Ru at the Σ9 (114)[1-10] symmetric tilt grain boundary in fcc Rh, one solute atom per 1.23 nm² / DFT (r2SCAN) (remark: not checked against measurements; the host has moments that may be an artifact; the fracture surfaces are metastable) / free-surface segregation energy from a substitutional site in bulk Rh (negative if bound) (solute at its most stable site on either fracture surface) -0.12 eV
titanium segregated at the Rh(111)∥N-terminated wz-AlN(0001̄) coincidence interface, 1 solute per 0.75 nm², 4:3 surface unit cell match, twist angle 30°, AlN strain -0.1% and -0.1% / DFT (r2SCAN) (remark: not checked against measurements; an idealized interface, with no sites tried inside the AlN; includes a transfer of charge that parted faces wouldn't have) / free-surface segregation energy from a substitutional site in bulk Rh (negative if bound) (solute on the AlN fracture surface) -2.77 eV
In at the Rh(111)/α-Al₂O₃(0001) coincidence interface with Al-terminated α-Al₂O₃, 1 solute per 0.75 nm², 3:1 surface unit cell match, twist angle 30°, Al₂O₃ strain -2.2% and -2.2% / DFT (r2SCAN) (remark: not checked against measurements; an idealized interface, with no sites tried inside the Al2O3; the cell's two interfaces act on each other across the thin layer; a lower structure may exist; a lower, rearranged form isn't counted; the host has moments that may be an artifact) / free-surface segregation energy from a substitutional site in bulk Rh (negative if bound) (solute on the Rh fracture surface) -1.34 eV
interfacial Ti at coincident Rh(111)/TiN(001), 1 solute per 1.00 nm², 16:11 surface unit cell match, twist angle 4.3°, TiN strain 2.4% and -0.8% / DFT (r2SCAN) (remark: not checked against measurements; an idealized interface, with no sites tried inside the TiN; the host has moments that may be an artifact) / free-surface segregation energy from a substitutional site in bulk Rh (negative if bound) (solute on the Rh fracture surface) -0.36 eV